Simulation summary

[PBEsol ΔSCF on r²SCAN+rVV10 geometries] amorphous InGaZnO4 surface with OH at an areal density of 6.9 nm⁻², surface Ga atom (bonded to 5 O; 4.4 Å below the adsorbate-free surface's top heavy atom) beside the adsorbed product of the step O-AlMeCl* + H2O → O-AlCl(OH)* + CH4 (earlier: AlMe2Cl monomer binds at O-H and loses Me as CH4), θ = 0.86 nm⁻² (remark: its lab check passed, but had no case like this; one small patch, and a learned potential made the glass; the surface is metastable, as it has a lower form; its calibration, in a metal, may not carry over; the product may have lower forms): Ga 2p3/2 core-electron binding energy (CEBE) from the adsorbate-free substrate's vacuum level on a scale anchored to one measured line = 1121.75 eV